Simulation summary

compound; symmetry; system; functional; remark; result
amorphous ZnSnO3; -; reaction Sn-O + HF → Sn-F + H-O of one molecule with one Sn-O bond, at one 2.08 Å bond picked as typical, with the attacked Sn bonded to 6 O, and the leaving O to 2 Zn and 2 Sn at angles of 100°, 102° and 129° to the bond; r2SCAN+rVV10; "a learned potential made the glass; other bonds change too; the molecule falls apart with no barrier; the attacked bond doesn't fully break; includes a lasting rearrangement of the glass"; zero-point vibrational energy correction to the reaction energy (isolated molecule and bare glass as reactants) 0.12 eV
reaction Ni(Me-amd)2* → Ni(CH3NC(CH3)NCH2)(Me-amd)* + H* on Ni/Si-terminated NiSi(111) precovered with 5.2 Cl per nm²; -; 1.54 nm² cell, Me-amd: N,N'-dimethylacetamidinate; rev-vdW-DF2; "the layer rearranges into a higher form than its reference, and a lower one may exist; the search may have missed a lower arrangement of the layer"; "C-H bond length in the transition state (breaking bond) 1.64 Å; imaginary frequency of the transition state (magnitude, rigid slab) 767 cm⁻¹; net atomic Bader charges summed over the adsorbate in the transition state -1.53 e; zero-point energy correction to the forward activation energy -0.15 eV"
amorphous ternary oxide containing indium and gallium in a mole ratio of 1 to 5; -; "O atom (bonded to 3 Ga; 3.46 Å from the defect) at an O vacancy (charge +2; the missing O was bonded to 3 Ga; nearest metals Ga at 2.1 Å, Ga at 2.5 Å, Ga at 2.8 Å, Ga at 3.1 Å and Ga at 3.2 Å)"; r²SCAN; "such values missed their lab check; a learned potential made the glass"; "¹⁷O QCC (C_Q) 5.05 MHz; asymmetry parameter of the nuclear quadrupole interaction 0.24"
F–Si(100)(2×1) with one Si–F bond per dimer atom; -; "N atom (in C2H6N; bonded to 2 C, and to Si of the surface) of reacted Sn(NMe2)4 (split into C6H18FN3Sn (with F from the slab, with no bond to the surface) and C2H6N (on Si)), adsorption density 0.85 nm⁻²"; PBEsol ΔSCF on r2SCAN+rVV10 geometries; "not checked against measurements; other products may be lower"; N 1s core-level shift relative to N bonded to 2 C and Sn in gas-phase Sn(NMe2)4 0.58 eV
quartz (SiO₂); P3₂21; tin–sodium defect pair (Sn_{Si}–Naᵢ), charge 0, spin 1/2, about C1 symmetry, nucleus: O with 1 Si at 1.59 Å, 1 Sn at 2.03 Å and 1 Na at 2.34 Å, 2.03 Å from the atom with the most spin; HSE06; -; "¹⁷O HFC principal value A_ii (lowest in magnitude) -9.88 MHz; ¹⁷O principal hyperfine coupling constant (middle by magnitude) -10.0 MHz; largest-magnitude principal value of the ¹⁷O hyperfine tensor -20.7 MHz; core-polarization contribution to the ¹⁷O isotropic hyperfine coupling constant 2.36 MHz"
Ti_i in amorphous HfSiO₄; -; +2 charge state, Fermi level at the middle of the gap, averaged over supercells using the most stable site in each; r2SCAN+rVV10 on r2SCAN geometries; "not checked against measurements; a learned potential made the glass"; "E_sol (ref. bulk Ti) -1.84 eV; incorporation energy relative to an isolated Ti atom -6.71 eV"
the reaction Ru(CO)4* → Ru(CO)3* + CO* on Ru/Si-terminated CsCl-type RuSi(110) precovered with 16.5 Ru per nm²; -; 0.97 nm² cell; r2SCAN+rVV10//rev-vdW-DF2; "the same calculation in rev-vdW-DF2 missed its lab check on clean surfaces' barriers; the program warned about an electronic state; an adsorbed state may be short-lived; it may split as it lands"; transition-state energy relative to the adsorbed reactant 0.01 eV
wurtzite AlN; -; hafnium–magnesium defect pair (Hf_{Al}–Mg_{Al}), lowest-energy configuration for each charge state; HSE06; not checked against measurements; "lowest principal value of the elastic dipole tensor for q = -1, E_F = E_VBM (positive = expansive) 9.3 eV; intermediate principal value of the elastic dipole tensor (positive = expansive) for charge state -1, Fermi level at the VBM 24.2 eV; P_max(q = -1, E_F = E_VBM), largest eigenvalue of the elastic dipole tensor (positive = expansion) 24.7 eV"
pristine RuAl(110); -; ordered monolayer of the alcohol C10H5F17O (R-OH → RO* + ½ H2, R = 1H,1H,2H,2H-perfluorodecyl), Γ = 2.66 molecules nm⁻², 1/cell; BEEF-vdW on rev-vdW-DF2 geometries; "not checked against measurements; r2SCAN+rVV10's magnetism here may be an artefact"; "average reaction energy per adsorbate (uncoated surface and gas as reference, negative = favourable) -1.57 eV; work function of the surface without the monolayer 4.91 eV"
the reaction Rh(C2H4)2(acac)* → Rh(CH3C(O)CHC(CH2)O)(C2H4)2* + H* on Rh(211) precovered with 7.3 CO per nm²; -; 1.78 nm² cell, acac: acetylacetonate; rev-vdW-DF2; this method missed its lab check on clean surfaces' barriers; "transition-state energy relative to the adsorbed reactant 0.56 eV; transition-state energy referenced to the vapor-phase reactant -1.04 eV"
Al-doped tetragonal (P42/nmc) ZrO₂ with Al on 12.5% of cation sites and compensating vacancies on 3.12% of O sites; -; coherent with the (111) plane of the polar phase at +2% biaxial strain, in its own most stable orientation, one SQS supercell (Zr₂₈Al₄O₆₂); PBEsol; "not checked against measurements; the tetragonal cell is distorted, and is tetragonal only on average"; "shortest lattice parameter of the pseudocubic cell 5.073 Å; middle pseudocubic lattice parameter 5.075 Å; longest edge of the pseudocubic cell 5.217 Å"
rutile SnO2; P42/mnm; Sc on Sn's site, net spin 1 μB at charge 0 and 0 μB at charge -1; DD-r2SCAN; such values missed their lab check; "vertical emission energy for radiative capture of an electron by the defect in charge state 0 1.37 eV; vertical photoionization energy for hole emission from charge state 0 2.62 eV"
amorphous ternary oxide containing gallium and zinc in a mole ratio of 1 to 1; -; "O atom (bonded to 2 Ga and 2 Zn; 2.62 Å from the defect) at interstitial H (charge -1; as a hydroxyl; nearest metals Zn at 2.4 Å, Ga at 2.4 Å, Zn at 2.4 Å, Zn at 2.6 Å and Ga at 3.2 Å)"; LAK on r2SCAN geometries; "such values missed their lab check; a learned potential made the glass; metals trap two of the electrons; includes a lasting rearrangement of the glass"; ¹⁷O QCC (C_Q) -3.12 MHz
clean alpha-Al₂O₃ (0001); -; "band of the symmetric Mo-F stretch of F bonded to Mo (mixed with the Al-O stretch of O bonded to three Al and Mo; one mode per cell) at the reacting site after the step MoF6 → MoF5* + F*, 1.4 nm² supercell"; PBEsol; "not checked against measurements; the product may have lower forms; less sure, as it couples to atoms that were held"; out-of-plane IR intensity per cell 8.6 km/mol
Sn single atom on defective free-standing 1H-MoTe₂ monolayer with one missing Mo atom; -; -; RPBE on r2SCAN+rVV10 geometries; "not checked against measurements; a trap on the path costs more to leave; leaving the opening costs more"; energy barrier for passing through the monolayer from the landing site 0.76 eV
the reaction SiHCl3* → SiCl3* + H* on Si-terminated NbSi2(10-12) precovered with 3.9 N(CH3)2 per nm²; -; 1.53 nm² cell; RPBE//rev-vdW-DF2; "the surface itself rearranges; the barrier may be too low, as DFT didn't follow the whole path; the reactant is unbound in this method, so this means little"; transition-state energy relative to the adsorbed reactant 1.41 eV
amorphous In-Ga-Zn oxide (In:Ga:Zn = 10:1:1); -; "O atom (neighbours In at 2.07 Å (which has 5 O), In at 2.08 Å (5 O), In at 2.17 Å (6 O); 2.62 Å from the defect) at an O vacancy (charge 0; the missing O was bonded to 3 In and 1 Zn; nearest metals In at 2.1 Å, In at 2.1 Å, Zn at 2.6 Å, In at 2.9 Å and Zn at 3.7 Å)"; HSE06 ΔSCF on r2SCAN geometries; "not checked against measurements; a learned potential made the glass"; ΔBE(O 1s) relative to the O mean in the defect-free film -0.11 eV
amorphous In₂O₃ capped with amorphous HfO₂; -; "O vacancy with 2 La in place of 2 Hf beside it (charge +2; 1.5 Å into the amorphous HfO2 from the interface; nearest its centre are La at 1.7 Å, La at 1.7 Å and O at 2.1 Å) in a stack"; PBEsol on HSE06 geometries; "atoms' shifts narrowly missed their lab check; one small model of the interface; includes a wider rearrangement of the stack"; defect-induced initial-state O 1s core-level shift for one atom 4.2 Å from the defect center 0.05 eV
a single Cu adatom at a B step (with a triangular microfacet) of Pd(111); -; -; transition-state theory on RPBE with PBEsol's prefactor; "the same calculation in r2SCAN+rVV10 missed its lab check on barriers; the slab's magnetism may be an artefact"; "hop frequency per pathway on the terrace at 25 °C 4.1e+10 s⁻¹; hop frequency per pathway on the terrace at 100 °C 9.2e+10 s⁻¹"
Ge vacancy near the GeO₂/Ge(001) interface; -; distance to interface 1: 3.5 Å, within Ge, site coordination: 4 Ge, Fermi level: Ge VBM, reference phase: Ge; HISS; "one site in one model; not checked against measurements"; "formation energy, charge state -3 5.45 eV; formation energy, charge state -4 6.75 eV"
TaCl₅ on bare C-type (bixbyite) In₂O₃(111); -; undissociated, 0.56 molecules/nm²; HSE06-D3//r2SCAN+rVV10; "not checked against measurements; partly dissociated, with a bond stretched by over 18%; at best metastable, as a reacted form is lower in r2SCAN+rVV10"; E_ads (negative for stable adsorption) -3.29 eV
hydroxylated monoclinic HfO2(001), with 7.6 bridging OH per nm²; -; "surface Hf atom (bonded to 6 O, and to C of the adsorbate; 1.2 Å below the adsorbate-free surface's top heavy atom) beside intact adsorbed HfCp(NMe2)3, coverage 0.95 per nm²"; PBEsol ΔSCF on r2SCAN+rVV10 geometries; "its lab check passed, but had no case like this; partly dissociated, with a bond stretched by over 18%; its calibration, in a metal, may not carry over; at best metastable, as a reacted form is lower; less sure for a transition metal in a compound"; BE(Hf 4f7/2) relative to E_vac of the surface prior to adsorption (single-line experimental calibration) 20.71 eV
amorphous In-Ga-Zn-O (In:Ga:Zn = 2:1:2); -; "O atom (neighbours Ga at 1.89 Å (which has 5 O), Zn at 2.07 Å (3 O), Zn at 2.07 Å (4 O), Zn at 2.12 Å (5 O), Zn at 2.32 Å (4 O); 3.16 Å from the defect) at an O vacancy (charge 0; the missing O was bonded to 1 Ga and 3 Zn; nearest metals Zn at 1.2 Å, Ga at 1.9 Å, Zn at 2.3 Å, Zn at 2.6 Å and Zn at 3.6 Å), convolved with a 1 eV broadening function, energies calibrated on the observed peak of ZnO"; LAK with a full core hole on r2SCAN geometries; "not checked against measurements; a learned potential made the glass"; "σ_peak (O K-edge absorption, 1st of 2 peaks) 1.30 Mb; oxygen K-edge photoabsorption cross section at peak 2 of 2 0.72 Mb"
gas-phase abstraction Mo((CH3)3CN)2(N(CH3)2)2 + OH → Mo(CH3C(CH2)(CH3)N)((CH3)3CN)(N(CH3)2)2 + H2O; -; -; PBE0-D3(BJ)//ωB97X-D3(BJ); "the same calculation in ωB97M-V missed its lab check on transition metals' reaction enthalpies; a species has a lower, rearranged form"; ΔH_rxn at 298 K -63.5 kJ/mol
the gas-phase protolysis WO2(CH3O)Cl + CH3OH → WO2(CH3O)2 + HCl; -; -; transition-state theory with Eckart tunneling on ωB97M-V//ωB97X-D3(BJ); this method missed its lab check on rates; "log₁₀ reaction probability per collision (100 °C, high-pressure limit) -8.6; log₁₀ reaction probability per collision (200 °C, high-pressure limit) -8.0; log₁₀ reaction probability per collision (300 °C, high-pressure limit) -7.6; log₁₀ reaction probability per collision (400 °C, high-pressure limit) -7.2"
SiO2 on Si(110); -; "O atom (bonded to 2 Si at 1.61 to 1.62 Å with an angle of 141°; 2.0 Å from the defect's centre; 1.8 Å into the amorphous SiO2 from the interface) at a Si dangling bond (backed by two O and one Si) with added F (charge 0; 1.7 Å into the amorphous SiO2 from the interface) in a stack"; r2SCAN ΔSCF on HSE06 geometries; "atoms' shifts narrowly missed their lab check; one small model of the interface"; ΔBE(O 1s) vs. the interior mean of defect-free amorphous SiO₂ -0.43 eV
reaction Mo(C₆H₆)₂* → Mo(C₆H₆)* + C₆H₆* on Si-terminated tetragonal MoSi₂(112) precovered with 6.1 Cl per nm²; -; 1.65 nm² surface supercell; harmonic transition-state theory on RPBE//rev-vdW-DF2; "the barrier may be too high, as the path starts above the reactants' lowest state; the surface itself rearranges; the layer rearranges into a higher form than its reference, and a lower one may exist; the search may have missed a lower arrangement of the layer; may include a further rebuilding of the surface; only an estimate, as no saddle converged; may be too fast, as any rise to the separated fragments isn't counted"; decadic logarithm of the reactive sticking coefficient at 300 °C in the absence of blocking by the layer -35.1
gaseous Ti(CH3)3I; -; -; ωB97X-D3(BJ); -; dipole moment 2.23 D
ordered Ga₀.₅Al₀.₅Sb; P4̄m2; vanadium replacing gallium, ordered structure, atoms exchanged with the bulk elements; HSE06; "a hybrid suits this metal reservoir poorly; not checked against measurements"; "energy of defect formation with the Fermi level at the gap centre 0.70 eV; stable charge state q at midgap E_F 0.00 e; formation energy at the VBM for charge state 0 0.70 eV; formation energy at the VBM for charge state -1 1.44 eV"
amorphous ternary oxide containing indium and zinc in a mole ratio of 1 to 2; -; In atom (bonded to 6 O at 2.13 to 2.42 Å), non-defective cell, melt-quench realization 7; r²SCAN; "such values missed their lab check, which had only other elements; a learned potential made the glass; the sign means little, as η is near 1"; "QCC C_Q for In-115 -176 MHz; asymmetry parameter of the nuclear quadrupole interaction 0.91"
adsorbed CH₃CH(CH₂)O on Si/Ti-terminated Ti₅Si₃(0001); -; -; rev-vdW-DF2; "the program warned about an electronic state; some starts fell apart, so it may be short-lived"; "net Bader charge of the adsorbate -1.30 e; ΔΦ upon adsorption (1 adsorbate per 1.44 nm²) -0.61 eV; ω_max of the adsorbate (harmonic) 3027 cm⁻¹"
undercoordinated Si atom with one dangling bond and one bond each to Ge, O and Si in the vicinity of the interface of SiO₂ with strained Si₀.₅Ge₀.₅(001) lattice-matched to Si; -; 0.7 Å into the Si0.5Ge0.5 from interface 2, total charge 0, reaction: Si-H + HF → Si-F + H2; RPBE; "one path at one site in one model; the products have a lower arrangement; not checked against measurements"; energy of the final state with respect to the neutral passivated site alone and a free HF molecule 0.23 eV